Computed values

Compound	Space group	System	Functional	Remark	Result
Al$_{2}$Ti$_{2}$GeO$_{9}$	C2/m	-	HSE06 hybrid DFT	-	theoretical max. energy gap near E$_{F}$ 3.918 eV; theoretical occupied-unoccupied gap 3.918 eV
(11-20) FeCN$_{2}$ surface	P6$_{3}$/mmc	film thickness 7.6 Å	DFT (PBEsol)	not the ground state	vacuum work function 4.5 eV